First-principles data

* amorphous HfO2 with 6.7×10¹⁴ OH/cm², tris(methylcyclopentadienyl)yttrium adsorbed on a full inhibitor layer of aniline (bound by aniline + OH* → C6H6N* + H2O; 4.2 per nm²), less one molecule per cell,, cell footprint 1.19 nm²: transition-state theory on HSE06-D3(BJ)//r2SCAN+rVV10 (remark: not checked against measurements; one patch of a glass that a learned potential made; with estimated vibrations) Ea(molecular desorption, 250 °C) in the Arrhenius rate law 0.91 eV, log10 k_des (k_des in s⁻¹) for desorption of the intact molecule at 150 °C 7.4, log10 k_des (k_des in s⁻¹) for desorption of the intact molecule at 250 °C 9.5, log10 k_des (k_des in s⁻¹) for desorption of the intact molecule at 350 °C 10.9